{"compound": "O6 Ru2 S1", "space_group": "P2_12_12_1, No. 19", "method": "r2SCAN+rVV10", "calculated band gap [eV]": 0.00}
{"compound": "Li4 S4 Se1", "space_group": "C2/m, No. 12", "method": "HSEsol", "V/N [A^3/atom]": 22.6}
{"compound": "Pd5 V1", "space_group": "C2/m, No. 12", "method": "r2SCAN meta-GGA", "volumetric mass density [g/cm³]": 10.98, "energy relative to the most stable decomposition products [meV per atom]": 21, "cohesive energy Ec [eV per atom]": 4.40, "electronic density of states at the Fermi level N(EF) [per eV per atom]": 0.84}
{"compound": "C2 Re1 W1", "space_group": "P6_3/mmc, No. 194", "method": "r2SCAN meta-GGA", "K0 [GPa]": 416}
{"compound": "As5 Ba2 V5", "space_group": "I4/m, No. 87", "method": "isotropic Eliashberg theory in PBEsol", "superconducting critical temperature Tc from the isotropic Eliashberg equations [K]": 0.5}
{"compound": "Cl6 Cu2 Ni1", "space_group": "C2/m, No. 12", "method": "r2SCAN+U", "spin-spiral stabilization energy relative to the most stable collinear configuration [meV per magnetic atom]": 1.3, "spin-spiral twist rate q [° per nm]": 193, "spin-spiral wavelength λ [angstrom]": 19, "angular deviation δθ from collinearity for the nearest twisted spin pair in the magnetic spiral [deg]": 72}
{"compound": "Ti2Ni4P3", "space_group": "P21/m", "method": "r2SCAN+rVV10", "V/N [A^3/atom]": 11.8}
{"compound": "Mn1 Nb2", "space_group": "Cmmm, No. 65", "method": "r2SCAN meta-GGA", "remark": "the magnetic order is undecided", "largest site-resolved magnetic moment [Bohr magnetons]": 3.40, "magnetization [T]": 0.09, "absolute spin polarisation at the Fermi level [%]": 7, "lowest energy among non-FM spin configurations, referenced to FM [meV per magnetic atom]": -28}
{"compound": "Sb2 Sn2 Zn1", "space_group": "I4_1/amd, No. 141", "system": "start: HSE06", "method": "G₀W₀@HSE06 with spin-orbit coupling", "energy margin of the topological classification (G0W0) [eV]": 0.18, "signed inversion gap at the G0W0 level (negative when bands are inverted) [eV]": -0.26}
{"compound": "Al1 Cr2 La2 N5", "space_group": "P-1, No. 2", "method": "r2SCAN meta-GGA", "formation energy from the elements [eV per atom]": -1.16}
{"compound": "Ag2 O7 W2", "space_group": "Fd-3m, No. 227", "method": "HSE06 hybrid DFT", "calculated band gap [eV]": 0.31}
{"compound": "Cs2Au3SnBi", "space_group": "R3m", "method": "r2SCAN meta-GGA", "volumetric mass density [g/cm³]": 7.30, "energy relative to the most stable decomposition products [meV per atom]": 110, "cohesive energy Ec [eV per atom]": 2.73, "electronic density of states at the Fermi level N(EF) [per eV per atom]": 0.25}
{"compound": "Mn2MoO4", "space_group": "Fd-3m", "method": "r2SCAN+U", "formation energy from the elements [eV per atom]": -1.89}
{"compound": "BaSrZrO4", "space_group": "P-31m", "method": "r2SCAN meta-GGA", "formation energy from the elements [eV per atom]": -3.13}
{"compound": "V3CrGa2N2", "space_group": "P3m1", "system": "(10-12) surface", "method": "r2SCAN meta-GGA", "E_surf [J/m^2]": 1.79}
{"compound": "N8 Ti5 V2", "space_group": "C2/m, No. 12", "method": "r2SCAN-L", "largest site-resolved magnetic moment [Bohr magnetons]": 0.77, "magnetization [T]": 0.00, "absolute spin polarisation at the Fermi level [%]": 0.00, "lowest energy among non-FM spin configurations, referenced to FM [meV per magnetic atom]": -16}